First-principles data

orthorhombic Cl₄Cr₃InO₄ (space group Fmm2, orthorhombic), isolated sheet, 1 layer thick; rev-vdW-DF2; harmonic mean of the directional hole effective masses: 0.835 m₀; maximum local spin moment: 2.850 μ_B
rhombohedral ordered In₀.₅Ga₀.₅S (space group R3m, rhombohedral), isolated sheet, number of layers: 4; DFT (LDA); harmonic mean of the directional hole effective masses: 3.022 m₀
rhombohedral C₈Fe₆OsRu (space group R3, rhombohedral); DFT-PBE (remark: doubtful: the gap is so narrow that the bands may be inverted); harmonic mean of the directional hole effective masses: 1.656 m₀
monoclinic Ag₂Cl₂CsI (space group P2₁/m, monoclinic); DFT-PBE (remark: doubtful); harmonic mean of the directional hole effective masses: 1.831 m₀
orthorhombic HgKO₂Rb (space group Cmcm, orthorhombic); DFT-PBE; harmonic mean of the directional hole effective masses: 2.603 m₀
tetragonal ordered TlAl₀.₅In₀.₅Se₂ (space group I4̄2m, tetragonal); rev-vdW-DF2; harmonic mean of the directional hole effective masses: 0.544 m₀; G_VRH: 14.44 GPa; VRH-averaged elastic modulus E: 37.28 GPa; highest Γ-point phonon frequency of the simulation cell: 337.9 cm^-1; Poisson's ratio (Hill): 0.291; polycrystalline P-wave velocity: 2.754 km/s
Sn2Ge2Se3Te (space group Pm), sheet, 1 layer; optB88-vdW; harmonic mean of the directional hole effective masses: 0.154 m₀
monoclinic ordered Sc₀.₅In₀.₅N (space group C2/m, monoclinic); DFT-PBE (remark: doubtful); harmonic mean of the directional hole effective masses: 0.616 m₀